First-principles data

We ran r2SCAN meta-GGA on Sc₆AlIn₃N₁₀ [#38] and found that its hole mass (harmonic mean over directions) is 0.550 m_e and its energy of mixing from Sc3In2N5 and Sc3Al2N5 in the I4/mmm structure is 12.28 meV/atom.

We ran PET-OMat-S (machine-learned potential) on EuB₆(1 1 0) [#221] (d_slab = 11.7 Å) and found that its surface energy is 2.6 J/m².